Simulation summary

| compound | case | functional | remark | result |
|---|---|---|---|---|
| amorphous HfO2 with 6.7 OH/nm² | reaction MoCl5 → MoCl4* + Cl*, 1.19 nm² periodic slab, gas held at 10 Pa | transition-state theory on r2SCAN+rVV10 | this method missed its lab check on sticking probabilities; includes a rearrangement of the surface; one patch of a glass that a learned potential made; other bonds change too | log10 of the net rate per site in s⁻¹ at 150 °C, for this reaction in the absence of competing ones 4.2; log10 of the net rate per site in s⁻¹ at 250 °C, for this reaction in the absence of competing ones 4.1; log10 of the net rate per site in s⁻¹ at 350 °C, for this reaction in the absence of competing ones 4.1; log10 of the net rate per site in s⁻¹ at 450 °C, for this reaction in the absence of competing ones 3.9 |
| clean Ru(0001) | reaction [C6H17N2Si]* + RuCp2 → C5H5* + [C6H17N2Si]Ru(C5H5)* (RuCp2 = bis(cyclopentadienyl)ruthenium) at a full inhibitor layer of bis(dimethylamino)dimethylsilane (bound by SiMe2(NMe2)2 → SiC6H17N2* + ½ H2; 1.9 per nm²), less one molecule per cell,, 1.57 nm² periodic slab, gas held at 10 Pa | transition-state theory on optB88-vdW//r2SCAN+rVV10 | not checked against measurements; from a constrained structure, not a true saddle; the product can fall back, so it assumes a further step that takes 1 s; with estimated vibrations | log10 of the net rate per site in s⁻¹ at 150 °C, for this reaction in the absence of competing ones -16.2; log10 of the net rate per site in s⁻¹ at 250 °C, for this reaction in the absence of competing ones -15.2; log10 of the net rate per site in s⁻¹ at 350 °C, for this reaction in the absence of competing ones -14.9 |
| amorphous Si3N4 with 4.3 NH2 and 4.3 NH per nm², carrying the product of Mo(CO)6 → Mo(CO)5* + CO | reaction Mo(CO)5* + H2 → Mo(CO)4(H2)* + CO, 1.16 nm² cell, gas at 10 Pa | transition-state theory on rev-vdW-DF2//r2SCAN+rVV10 | not checked against measurements; its edge-sharing tetrahedra may be unusually reactive; one patch of a glass that a learned potential made; the ligand could probably leave far faster unaided; the slab has a lower form | log10 of the net rate per site in s⁻¹ at 150 °C, for this reaction in the absence of competing ones -11.0; log10 of the net rate per site in s⁻¹ at 250 °C, for this reaction in the absence of competing ones -7.8; log10 of the net rate per site in s⁻¹ at 350 °C, for this reaction in the absence of competing ones -5.6; log10 of the net rate per site in s⁻¹ at 450 °C, for this reaction in the absence of competing ones -4.0 |
| amorphous SiO2 with a methylated surface, used as a model of SiOCH, having 2.8 Si-CH3 and 1.4 OH per square nanometer | reaction O-H* + SiH2I2 → O-SiH2I* + HI, 1.45 nm² periodic slab, gas held at 10 Pa | transition-state theory on HSE06-D3(BJ)//r2SCAN+rVV10 | r2SCAN+rVV10 missed its lab check on sticking probabilities; one patch of a glass that a learned potential made; the slab may have a lower form | log10 of the net rate per site in s⁻¹ at 150 °C, for this reaction in the absence of competing ones -3.9; log10 of the net rate per site in s⁻¹ at 250 °C, for this reaction in the absence of competing ones -3.5; log10 of the net rate per site in s⁻¹ at 350 °C, for this reaction in the absence of competing ones -3.3; log10 of the net rate per site in s⁻¹ at 450 °C, for this reaction in the absence of competing ones -3.0 |
| amorphous TiO2 with 4.1 OH per nm² | reaction O-H* + Ru(EtCp)2 → O-Ru(EtCp)* + EtCpH (Ru(EtCp)2 = bis(ethylcyclopentadienyl)ruthenium) at a full inhibitor layer of 3-hexyne (bound by hexyne + H* → C6H11*; 2.7 per nm²), 1.46 nm² cell, gas at 10 Pa | transition-state theory on rev-vdW-DF2//r2SCAN+rVV10 | not checked against measurements; an unconfirmed saddle; one patch of a glass that a learned potential made; the separated products may be too high; with estimated vibrations | log10 of the net rate per site in s⁻¹ at 150 °C, for this reaction in the absence of competing ones -35.1; log10 of the net rate per site in s⁻¹ at 250 °C, for this reaction in the absence of competing ones -28.7; log10 of the net rate per site in s⁻¹ at 350 °C, for this reaction in the absence of competing ones -24.3 |
| AlN(0001) with 0.75 ML NH2 + 0.25 ML NH3 on the surface Al atoms | reaction N-H* + Hf(OtBu)4 → N-Hf(OtBu)3* + tBuOH (Hf(OtBu)4 = tetrakis(tert-butoxo)hafnium), 1.00 nm² periodic slab, gas held at 10 Pa | transition-state theory on rev-vdW-DF2//r2SCAN+rVV10 | this method missed its lab check on sticking probabilities; crowded by its periodic images; the polar slab has an unscreened field | log10 of the net rate per site in s⁻¹ at 150 °C, for this reaction in the absence of competing ones -11.7; log10 of the net rate per site in s⁻¹ at 250 °C, for this reaction in the absence of competing ones -10.8; log10 of the net rate per site in s⁻¹ at 350 °C, for this reaction in the absence of competing ones -10.3; log10 of the net rate per site in s⁻¹ at 450 °C, for this reaction in the absence of competing ones -9.9 |
| bare Cu(111) | reaction HfCl4 → HfCl3* + Cl* at a full inhibitor layer of pivalic acid (bound by tBuCOOH → C5H9O2* + ½ H2; 3.4 per nm²), 1.48 nm² cell, gas at 10 Pa | transition-state theory on rev-vdW-DF2//r2SCAN+rVV10 | not checked against measurements; from a constrained structure, not a true saddle; the inhibitors move aside, over an unknown barrier; the top may be a constrained point on the way into the layer; with estimated vibrations | log10 of the net rate per site in s⁻¹ at 150 °C, for this reaction in the absence of competing ones -14.0; log10 of the net rate per site in s⁻¹ at 250 °C, for this reaction in the absence of competing ones -11.4; log10 of the net rate per site in s⁻¹ at 350 °C, for this reaction in the absence of competing ones -9.6 |
| clean Mo(110) | reaction [C4H9S]* + SiH3(NiPr2) → NiPr2* + [C4H9S]SiH3 (SiH3(NiPr2) = (diisopropylamino)silane) at a full inhibitor layer of butanethiol (bound by BuSH → C4H9S* + ½ H2; 5.9 per nm²), less one molecule per cell,, 1.54 nm² periodic slab, gas held at 10 Pa | transition-state theory on r2SCAN+rVV10 | not checked against measurements; from a constrained structure, not a true saddle; the final products' energy is unknown; with estimated vibrations | log10 of the net rate per site in s⁻¹ at 150 °C, for this reaction in the absence of competing ones -43.7; log10 of the net rate per site in s⁻¹ at 250 °C, for this reaction in the absence of competing ones -35.6; log10 of the net rate per site in s⁻¹ at 350 °C, for this reaction in the absence of competing ones -30.2 |
| clean W(110) | reaction [S]* + AlCl3 → Cl* + [S]AlCl2* at a full inhibitor layer of butanethiol (bound by BuSH → C4H9* + S* + ½ H2; 2.7 per nm²), 1.48 nm² periodic slab, gas held at 10 Pa | transition-state theory on r2SCAN+rVV10 | not checked against measurements; an unconfirmed saddle; the product can fall back, so it assumes a further step that takes 1 s; with estimated vibrations | log10 of the net rate per site in s⁻¹ at 150 °C, for this reaction in the absence of competing ones -12.7; log10 of the net rate per site in s⁻¹ at 250 °C, for this reaction in the absence of competing ones -10.3; log10 of the net rate per site in s⁻¹ at 350 °C, for this reaction in the absence of competing ones -8.6 |
| amorphous Al2O3 with 7.2 OH per nm² | reaction Mo(CO)6 → Mo(CO)5* + CO at a full inhibitor layer of benzotriazole (bound by benzotriazole + OH* → C6H4N3* + H2O; 3.6 per nm²), less one molecule per cell,, 1.11 nm² cell, gas at 10 Pa | transition-state theory on optB88-vdW//r2SCAN+rVV10 | not checked against measurements; one patch of a glass that a learned potential made; the slab has a lower form; with estimated vibrations | log10 of the net rate per site in s⁻¹ at 150 °C, for this reaction in the absence of competing ones -7.5; log10 of the net rate per site in s⁻¹ at 250 °C, for this reaction in the absence of competing ones -6.2; log10 of the net rate per site in s⁻¹ at 350 °C, for this reaction in the absence of competing ones -5.3 |
| bare TiN(100) surface | reaction HfCp2Me2 → C12H15Hf* + H* (by C-H scission, with the H going to the surface's N; HfCp2Me2 = bis(cyclopentadienyl)dimethylhafnium), 1.16 nm² periodic slab, gas held at 10 Pa | transition-state theory on r2SCAN+rVV10 | this method missed its lab check on sticking probabilities; the product can fall back, so it assumes a further step that takes 1 s; with estimated vibrations | log10 of the net rate per site in s⁻¹ at 150 °C, for this reaction in the absence of competing ones -10.4; log10 of the net rate per site in s⁻¹ at 250 °C, for this reaction in the absence of competing ones -10.9; log10 of the net rate per site in s⁻¹ at 350 °C, for this reaction in the absence of competing ones -11.3; log10 of the net rate per site in s⁻¹ at 450 °C, for this reaction in the absence of competing ones -11.5 |
| amorphous Ta2O5 with 4.7 OH per nm² | reaction MoCl5 → MoCl4* + Cl* at a full inhibitor layer of acetic acid (bound by AcOH + OH* → C2H3O2* + H2O; 3.9 per nm²), 1.27 nm² cell, gas at 10 Pa | transition-state theory on rev-vdW-DF2//r2SCAN+rVV10 | not checked against measurements; a lower path may exist; from a constrained structure, not a true saddle; one patch of a glass that a learned potential made; the product can fall back, so it assumes a further step that takes 1 s; the reference layer relaxed to a lower form; the slab has a lower form; the top may be a constrained point on the way into the layer; with estimated vibrations | log10 of the net rate per site in s⁻¹ at 250 °C, for this reaction in the absence of competing ones -8.9; log10 of the net rate per site in s⁻¹ at 400 °C, for this reaction in the absence of competing ones -9.8; log10 of the net rate per site in s⁻¹ at 550 °C, for this reaction in the absence of competing ones -10.4 |